Computed values

PBEsol predicts that BiBaLi [P-6m2] has a density of 6.044 g/cm³, a mean distance to the nearest neighbour of 3.091 Å, a lattice constant a of 4.847 Å, a lattice constant c of 4.771 Å and a mean distance from the Bi site to its 3 nearest neighbours of 2.798 Å.
rVV10 gives MoWSe2Te2 [P-6m2] a density of 8.039 g/cm³, a mean distance to the nearest neighbour of 2.671 Å, a lattice constant a of 3.468 Å, a lattice constant c of 13.74 Å and a mean distance from the Mo site to its 6 nearest neighbours of 2.743 Å.
r²SCAN gives Zn₂CdCaTe₄ [P-4m2] a density of 4.881 g/cm³, a mean distance to the nearest neighbour of 2.743 Å, a lattice constant a of 4.505 Å, a lattice constant c of 13.30 Å and a mean distance from the Ca site to its 4 nearest neighbours of 3.033 Å.
r²SCAN predicts that Co9Cu2Pd [Immm] has a density of 9.277 g/cm³, a mean distance to the nearest neighbour of 2.477 Å, a lattice constant a of 3.590 Å, a lattice constant b of 7.064 Å, a lattice constant c of 10.79 Å and a mean distance from Pd to its 12 nearest neighbours of 2.559 Å.
r²SCAN gives ScYLi₂SeS₃ [Pm] a density of 3.375 g/cm³, a mean distance to the nearest neighbour of 2.644 Å, a lattice constant a of 6.609 Å, a lattice constant b of 3.839 Å, a lattice constant c of 6.676 Å and a β of the conventional cell of 110.3 °.
r²SCAN gives Au₂Ca₃ [P-3m1] a density of 6.128 g/cm³, a mean distance to the nearest neighbour of 3.073 Å, a lattice constant a of 5.010 Å, a lattice constant c of 6.409 Å and a mean distance from the Au site to its 11 nearest neighbours of 3.267 Å.
r²SCAN gives AlMn [Pm-3m] ((110) plane strained biaxially by +0.8%) a density of 4.796 g/cm³, a mean distance to the nearest neighbour of 2.631 Å, a shortest distance from Al to its first shell of neighbours of 2.631 Å, a longest distance from Al to its first shell of neighbours of 2.651 Å and a strain normal to the (110) plane of -0.314 %. Measurements on unstrained AlMn (τ (L1_0), P4/mmm) find a density of 5.2 g/cm³.
r²SCAN gives Y2SSe2 [Immm] a density of 4.377 g/cm³, a mean distance to the nearest neighbour of 2.798 Å, a lattice constant a of 3.987 Å, a lattice constant b of 5.672 Å, a lattice constant c of 12.34 Å and a mean distance from the Y site to its 6 nearest neighbours of 2.820 Å.
r²SCAN gives Hf₃C₂ [R-3m] a density of 12.47 g/cm³, a mean distance to the nearest neighbour of 2.263 Å, a lattice constant a of 3.287 Å, a lattice constant c of 23.89 Å and a mean distance from the Hf site to its first shell of neighbours of 2.294 Å.
PBEsol predicts that HgMg3S4 [P-4m2] has a density of 3.591 g/cm³, a mean distance to the nearest neighbour of 2.458 Å, a lattice constant a of 4.060 Å, a lattice constant c of 11.27 Å and a mean distance from the Mg site to its 4 nearest neighbours of 2.449 Å.
r²SCAN predicts that ZnHg₂Cd₂Se₅ [R3m] has a density of 6.475 g/cm³, a mean distance to the nearest neighbour of 2.599 Å, a lattice constant a of 4.280 Å, a lattice constant c of 52.69 Å and a mean distance from the Se site to its 4 nearest neighbours of 2.627 Å.
r²SCAN gives HgNa₂Te₂ [I4/mmm] a density of 4.529 g/cm³, a mean distance to the nearest neighbour of 2.868 Å, a lattice constant a of 4.577 Å, a lattice constant c of 17.57 Å and a mean distance from the Te site to its first shell of neighbours of 2.617 Å.
r²SCAN gives In₂B₂NSb₃ [P3m1] a density of 6.055 g/cm³, a mean distance to the nearest neighbour of 2.217 Å, a lattice constant a of 3.578 Å, a lattice constant c of 15.60 Å and a mean distance from the B site to its 4 nearest neighbours of 2.236 Å.
r²SCAN gives chalcopyrite TlAgSe₂ a density of 6.671 g/cm³, a mean distance to the nearest neighbour of 2.655 Å, a lattice constant a of 6.176 Å, a lattice constant c of 12.27 Å and a mean distance from the Tl site to its 4 nearest neighbours of 2.697 Å.
r²SCAN gives Ba2ZnPb [Fm-3m] a density of 6.089 g/cm³, a mean distance to the nearest neighbour of 3.646 Å, a lattice constant a of 8.420 Å and a mean distance from the Pb site to its 8 nearest neighbours of 3.646 Å.
r²SCAN predicts that ZrNi2Cu [P4/mmm] has a density of 8.315 g/cm³, a mean distance to the nearest neighbour of 2.523 Å, a lattice constant a of 3.192 Å, a lattice constant c of 5.335 Å and a mean distance from the Zr site to its 10 nearest neighbours of 2.680 Å.
r²SCAN gives Ga₃InSb₄ [Cm] a density of 5.542 g/cm³, a mean distance to the nearest neighbour of 2.672 Å, a lattice constant a of 14.63 Å, a lattice constant b of 4.407 Å, a lattice constant c of 7.652 Å and a β of the conventional cell of 99.94 °.
r²SCAN gives V₈WMo [P-1] a density of 8.308 g/cm³, a mean distance to the nearest neighbour of 2.588 Å, a lattice constant a of 4.989 Å, a lattice constant b of 4.995 Å, a lattice constant c of 6.047 Å and a mean distance from Mo to its 8 nearest neighbours of 2.607 Å.
r²SCAN predicts that RuSi [Pnma] has a density of 7.986 g/cm³, a mean distance to the nearest neighbour of 2.436 Å, a lattice constant a of 5.732 Å, a lattice constant b of 2.964 Å, a lattice constant c of 6.323 Å and a mean distance from the Ru site to its 10 nearest neighbours of 2.641 Å. Experimentally, RuSi (FeSi type, P213) has a density of 8.25 g/cm³.
r²SCAN gives Ge₃C [P-3m1] a density of 5.445 g/cm³, a mean distance to the nearest neighbour of 2.102 Å, a lattice constant a of 3.643 Å, a lattice constant c of 12.20 Å and a mean distance from the C site to its 4 nearest neighbours of 2.039 Å.
r²SCAN predicts that Re₃Ta [P4/nmm] has a density of 19.80 g/cm³, a mean distance to the nearest neighbour of 2.695 Å, a lattice constant a of 3.134 Å, a lattice constant c of 12.63 Å and a mean distance from the Re site to its first shell of neighbours of 2.803 Å. When Re3Ta (I-43m) is measured, the density is 19.3 g/cm³ (approximate).
r²SCAN predicts that PdFe₂Pt [P4/mmm] has a density of 12.43 g/cm³, a mean distance to the nearest neighbour of 2.677 Å, a mean distance from Pd to its 12 nearest neighbours of 2.693 Å and a mean distance from Fe to its 12 nearest neighbours of 2.693 Å.
rVV10 gives AuAs [P4/nmm] a density of 11.02 g/cm³, a mean distance to the nearest neighbour of 2.844 Å, a lattice constant a of 3.911 Å, a lattice constant c of 5.358 Å and a mean distance from the Au site to its 4 nearest neighbours of 2.765 Å.
r²SCAN gives Rh₄VTa₃ [I4/mmm] a density of 13.82 g/cm³, a mean distance to the nearest neighbour of 2.751 Å, a lattice constant a of 5.652 Å, a lattice constant c of 7.565 Å, a mean distance from V to its 12 nearest neighbours of 2.776 Å and a mean distance from Ta to its 12 nearest neighbours of 2.776 Å.
PBEsol predicts that AuAgV₁₀ [C2/m] has a density of 8.292 g/cm³, a mean distance to the nearest neighbour of 2.508 Å, a lattice constant a of 6.133 Å, a lattice constant b of 8.678 Å, a lattice constant c of 6.314 Å and a β of the conventional cell of 104.0 °.
r²SCAN predicts that NiPdGe₂ [Pmc2₁] has a density of 8.760 g/cm³, a mean distance to the nearest neighbour of 2.396 Å, a lattice constant a of 3.505 Å, a lattice constant b of 6.069 Å, a lattice constant c of 5.532 Å and a mean distance from the Pd site to its 10 nearest neighbours of 2.701 Å.
r²SCAN gives GaNi₂Pd [P4/mmm] a density of 9.865 g/cm³, a mean distance to the nearest neighbour of 2.580 Å, a lattice constant a of 3.649 Å, a lattice constant c of 3.710 Å and a mean distance from the Ga site to its 12 nearest neighbours of 2.595 Å.
r²SCAN predicts that In₂BNAs₂ [P3m1] has a density of 5.873 g/cm³, a mean distance to the nearest neighbour of 2.100 Å, a lattice constant a of 3.731 Å, a lattice constant c of 9.481 Å and a mean distance from the B site to its first shell of neighbours of 1.498 Å.
r²SCAN predicts that AlZnAsSe [R3m] has a density of 4.488 g/cm³, a mean distance to the nearest neighbour of 2.432 Å, a lattice constant a of 4.010 Å, a lattice constant c of 19.63 Å and a mean distance from the Al site to its 4 nearest neighbours of 2.441 Å.
r²SCAN predicts that PdLaGeP [P4/nmm] has a density of 6.737 g/cm³, a mean distance to the nearest neighbour of 2.523 Å, a lattice constant a of 4.224 Å, a lattice constant c of 9.639 Å and a mean distance from the P site to its first shell of neighbours of 2.304 Å.
r²SCAN gives Zn₄Ca₄S₅Se₃ [P3m1] a density of 3.260 g/cm³, a mean distance to the nearest neighbour of 2.496 Å, a lattice constant a of 4.135 Å, a lattice constant c of 28.17 Å and a mean distance from the Ca site to its 4 nearest neighbours of 2.708 Å.
HSE06 gives HgZnBeTe₃ [Cc] a density of 6.434 g/cm³, a mean distance to the nearest neighbour of 2.544 Å, a lattice constant a of 7.429 Å, a lattice constant b of 13.02 Å, a lattice constant c of 7.397 Å and a β of the conventional cell of 108.4 °.